DFT results

Crystal & System & Functional & Remark & s-channel spin population in the atom's projector augmented-wave sphere [electrons] & p-orbital spin population in the atom's PAW sphere [electrons] \\
\hline
low-density amorphous InGaZnO$_4$ (5.24 g/cm³) & O atom (neighbours Zn at 2.12 Å (which has 4 O), In at 2.12 Å (5 O), In at 2.16 Å (3 O), Zn at 2.27 Å (4 O); 2.98 Å from the defect) at an O vacancy holding one H (charge 0; as H on metal; the missing O was bonded to 1 In, 1 Ga and 1 Zn; nearest metals In at 1.5 Å, Ga at 1.8 Å, Zn at 2.2 Å, Zn at 3.4 Å and Zn at 3.5 Å) & LAK on r2SCAN geometries & a learned potential made the glass; this form is never the stable one in HSE06 & 0.006 & 0.039 \\